Formula & Symmetry & Case & Functional & Remark & Polycrystalline longitudinal sound velocity [km/s] & Transverse sound velocity v$_{t}$ of the polycrystalline aggregate [km/s] & Debye characteristic temperature from elastic data [K] \\
\hline
cubic perovskite CaNbO$_{3}$ & Pm$\bar{3}$m, No. 221 & - & PET-OMat-S (machine-learned potential) & - & 7.463 & 3.541 & 500.7 \\
Ga2Al2PSb3 & C2 & - & PBEsol & - & 4.749 & 2.694 & 299.1 \\
CaMgCo$_{4}$ & F$\bar{4}$3m, No. 216 & - & SevenNet-0 (machine-learned potential) & - & 4.827 & 2.155 & 297.4 \\
RbBaP & F$\bar{4}$3m, No. 216 & - & PET-OMAD-S (machine-learned potential) & - & 2.648 & 1.114 & 111.5 \\
Mn$_{3}$Ir & Pm$\bar{3}$m, No. 221 & - & BEEF-vdW & doubtful: the cell is unstable against strain in DFT & 6.145 & 3.630 & 523.4 \\
Cd$_{3}$PbTe$_{4}$ & Pm$\bar{3}$m, No. 221 & - & MACE-MPA-0 (machine-learned potential) & - & 3.015 & 1.602 & 170.3 \\
Cs$_{2}$KAsF$_{6}$ & Fm$\bar{3}$m, No. 225 & - & PET-MAD-S 1.6 (machine-learned potential) & - & 3.787 & 2.057 & 253.2 \\
Cs$_{2}$RbIrO$_{6}$ & Fm$\bar{3}$m, No. 225 & - & MACE-MPA-0 (machine-learned potential) & - & 2.667 & 1.247 & 152.5 \\
PtSn & Pm$\bar{3}$m, No. 221 & - & AM05 & - & 3.370 & 0.949 & 121.6 \\
Hf$_{3}$Pt & Pm$\bar{3}$n, No. 223 & - & PET-OMat-S (machine-learned potential) & - & 3.522 & 1.639 & 203.3 \\
AlNb$_{2}$Mo & P4/mmm, No. 123 & - & PBEsol & - & 5.941 & 2.974 & 390.4 \\
BeCu$_{3}$O$_{4}$ & P$\bar{4}$3m, No. 215 & - & SevenNet-0 (machine-learned potential) & doubtful: the cell is unstable against strain in DFT & 5.845 & 2.367 & 366.9 \\
CoPd$_{2}$ & C2/m, No. 12 & ferromagnetic & PBEsol & - & 5.171 & 2.514 & 354.0 \\
VCrB$_{4}$ & Pmma, No. 51 & using the VWB$_{4}$ cell parameters & r2SCAN & - & 9.652 & 6.226 & 1006 \\
FeMnPtAu$_{5}$ & Pmm2, No. 25 & - & PBEsol & - & 3.612 & 1.481 & 198.9 \\
NbMo4Co & F-43m & on the lattice of NbFe4Co & PET-OMat-S (machine-learned potential) & - & 7.862 & 3.155 & 461.1 \\
elpasolite Cs₂NaBiBr₆ & - & - & PET-MAD-S 1.6+D3(BJ) (machine-learned potential) & - & 2.680 & 1.506 & 150.3 \\
cubic antiperovskite Sr3SiO & Pm-3m & - & MACE-MPA-0 (machine-learned potential) & - & 4.830 & 2.995 & 333.2 \\
V$_{7}$AlN$_{2}$ & Fm$\bar{3}$m, No. 225 & - & BEEF-vdW & - & 7.527 & 3.704 & 537.6 \\
EuHg$_{2}$ & P6/mmm, No. 191 & - & PBEsol & - & 2.452 & 1.280 & 146.0 \\
Sr$_{2}$SnPtO$_{6}$ & Fm$\bar{3}$m, No. 225 & - & PET-OMAD-S (machine-learned potential) & - & 6.041 & 3.372 & 477.5 \\
vacancy-ordered double perovskite rubidium hexachlorostannate & - & - & PET-OMat-S (machine-learned potential) & - & 2.391 & 1.334 & 139.7 \\
GaAl$_{3}$P$_{2}$Sb$_{2}$ & Amm2, No. 38 & - & PBEsol & - & 5.451 & 3.066 & 350.2 \\
FeCu$_{3}$ & I4/mmm, No. 139 & - & r2SCAN & - & 5.084 & 2.428 & 357.8 \\